ScTiIrCo (F4̄3m) / DFT-PBEsol / unit-cell edge length a 6.166 Å
NaSbSe2 (C2/m) / TASK / m_e* 0.23 m0
Zr₄GeC₂As (P6̄m2) / PET-OMat-S (machine-learned potential) / elastic stiffness c44 110.5 GPa / Hill-averaged Poisson ratio 0.258 / longitudinal wave velocity of the polycrystalline aggregate 6.192 km s⁻¹ / transverse acoustic velocity v_T in polycrystalline form 3.538 km s⁻¹ / Debye temperature from elastic wave velocities 459.1 K
LaY₂LuO₆ (R3), Al-on-Y substitution (site 1 of 2), 1/6 substitution / DFT-PBEsol / unit-cell edge length a 5.754 Å / lattice parameter c 14.81 Å / average bond length at the dopant site (6 nearest neighbors) 2.030 Å / per-atom volume change ΔV/V_0 -3.219 %
Hf₂Zr₄Sn₂Ge (Amm2) / SevenNet-0 (machine-learned potential) / ΔE_f -0.56 eV per atom
Pt₃Ag₅ (R3̄m) / r2SCAN+D3(BJ) / electronic density of states near the Fermi level (within about 0.4 eV) 0.371 states/eV per atom
Ni2InBi (P-6m2), Sb substituting for Bi (site 1 of 2), 1 in 9 / DFT (r2SCAN) / energy of substitution -0.73 eV
Hf4CN3 (P-3m1), (10-10) surface, 13.6 Å film / DFT-PBEsol / electron work function 3.51 eV
KCdCO₃F (P6̄c2), Rb-on-K substitution, 1/6 substitution / DFT (r2SCAN) / energy of substitution 0.05 eV
MgCd₂Zn₅O₈ (Pm), neutral Zn vacancy (site 2 of 5), calculated in a cell of 32 atoms / hybrid DFT (HSE06) / computed widest DOS gap near the Fermi level E_F 1.370 eV / computed highest occupied to lowest unoccupied eigenvalue gap 0.236 eV / total magnetization of the cell 2 Bohr magnetons / largest atomic spin magnetic moment 0.460 Bohr magnetons
Rb₂GeCl₃Br (Fmm2) / PET-OMAD-S (machine-learned potential) / atomic volume 31.8 Å³ per atom
Mn2Ge (I4/mmm), (001) surface, 12.3 Å film / hybrid DFT (HSE06) / computed E_g 0.00 eV
MoReS₃Te (Pm), two-dimensional crystal, layer count 3 / r2SCAN+D3(BJ) (remark: doubtful) / electron work function 3.88 eV
Sr2PbO4-type cadmium stannate, Ge-on-Sn substitution, 1/4 substitution / BEEF-vdW (remark: doubtful: it includes the strain energy of another functional's geometry) / energy of substitution 0.42 eV
BaSnF₆ (barium hexafluorostannate) (Fm3̄m), neutral Cu interstitial defect, calculated in a cell of 32 atoms / HSE06+SOC / computed highest occupied to lowest unoccupied eigenvalue gap 1.465 eV / total magnetization of the cell 1 Bohr magnetons / largest atomic spin magnetic moment 0.305 Bohr magnetons / max. abs. orbital moment on a single atom 0.001 Bohr magnetons
AuBiSbF₁₂ (P1) / r2SCAN+D3(BJ) (remark: doubtful: the cell and its end members may not have kept one structure) / energy relative to the composition-weighted average of AuSb₂F₁₂ and AuBi₂F₁₂ in their P1̄ forms 14.27 meV per atom